First-principles data

Calculations on the gas-phase ligand exchange TiCpCl3 + AlCl3 → TiCl4 + AlCpCl2 with PW6B95-D3(BJ)//ωB97X-D3(BJ) (remark: not checked against measurements) yield a ΔH$_{rxn}$ at 298 K of 79.1 kJ mol⁻¹.
With r²SCAN, we obtain for an O atom (bonded to 2 In and 2 Ga; 2.93 Å from the defect) at interstitial H (charge -1; as a hydroxyl; nearest metals Ga at 2.6 Å, Ga at 2.7 Å, In at 2.9 Å, Ga at 3.0 Å and Ga at 3.4 Å) in am-InGaZnO$_{4}$ (remark: such values missed their lab check; a learned potential made the glass; metals trap two of the electrons, and in HSE06 such forms are almost never as stable as charge +1; includes a lasting rearrangement of the glass) a C_Q(¹⁷O) of -2.00 MHz and a quadrupolar asymmetry of 0.44.
Calculations on the SiH$_{2}$I–I bond-breaking step SiH$_{2}$I$_{2}$* → SiH$_{2}$I* + I* on Si-terminated CoSi$_{2}$(111) with 0.7 iPr-dad nm⁻² preadsorbed (1.49 nm² cell, iPr-dad: 1,4-diisopropyl-1,4-diazabutadiene) with r²SCAN+rVV10//rev-vdW-DF2 (remark: not checked against measurements) yield a surface reaction energy ΔE, each adsorbate in its own cell of -1.77 eV.
Calculations on an H atom (neighbours Zn at 1.63 Å (which has 3 O), Ga at 1.85 Å (4 O); nearest O at 2.50 and 2.60 Å) at an O vacancy with one H 3.8 Å away (charge -1; as H on metal; the missing O was bonded to 1 In, 1 Ga and 2 Zn; the metals nearest to the vacant site are Zn at 1.6 Å, In at 1.6 Å, Zn at 2.1 Å, Zn at 2.4 Å and Ga at 2.9 Å) in a-InGaZnO (In:Ga:Zn = 1:1:4) with HSE06 on r²SCAN geometries (remark: such values missed their lab check, which had only other elements; a learned potential made the glass; it may ionize in a larger cell; metals trap two of the electrons, and in HSE06 such forms are almost never as stable as charge +1) yield a ²H quadrupole coupling C_Q (eQV_zz/h) of 0.051 MHz and a quadrupolar asymmetry of 0.68.